amorphous Si2N2O with surface coverages of 1.7 nm⁻² for NH2, 3.4 nm⁻² for OH and 3.4 nm⁻² for NH, reaction O-H* + Hf(OtBu)4 → O-Hf(OtBu)3* + tBuOH (Hf(OtBu)4 = tetrakis(tert-butoxo)hafnium), 1.18 nm² cell by r2SCAN+rVV10 (remark: its edge-sharing tetrahedra may be unusually reactive; one patch of a glass that a learned potential made; the slab has a lower form) => length of the new Hf-O bond in the product 1.95 Å